First-principles data

PBEsol run on KMnH3 [Pm-3m], no spin finished: average volume per atom = 9.4 Å^3/atom
PET-OMAD-S (machine-learned potential) run on TiMoN2 [P4/mmm] (remark: without LO-TO splitting) finished: highest phonon wavenumber at q = 0 (without LO–TO splitting) = 563 1/cm
PBEsol run on Co-Cu compound Co2Cu [I4/mcm] finished: magnetization M = 1.14 μB/atom
optB88-vdW run on WAl [P4/mmm] finished: DOS near EF (about ±0.2 eV) = 0.555 states/eV per atom, average Fermi velocity = 7.557 10⁵ m/s